Simulation summary

crystal & symmetry & case & method & remark & ionization potential [eV] \\
\hline
Pb4SnSe2Te3 & Imm2 & (010) surface, 12.6 Å film & optB88-vdW & - & 4.54 \\
K₂MnHgCl₆ & P-1 & (110)-oriented surface, t_film = 3.6 Å & DFT (r2SCAN) & not the ground state & 5.25 \\
Cs₂CaClI₃ & Immm & (010)-oriented surface, t_film = 12.1 Å & hybrid DFT (HSE06) & - & 6.25 \\
Fe₅O₈ & C2/m & (100)-oriented surface, t_film = 9.5 Å & DFT (r2SCAN) & - & 4.43 \\
CsTeSe₃ & P2₁/c & (001)-oriented surface, t_film = 19.6 Å & DFT (r2SCAN) & - & 3.98 \\
W₂S₃Se & P2₁/m & 2D form, 2-layer-thick film & DFT (LDA) & - & 5.16 \\
In2Ga3As2Sb3 & Imm2 & (100) surface, 8.6 Å film & vdW-DF3-opt1 & - & 4.72 \\
Mg₂Sn₂GeO₈ & C2/m & (100)-oriented surface, t_film = 15.0 Å & DFT (r2SCAN) & - & 6.42 \\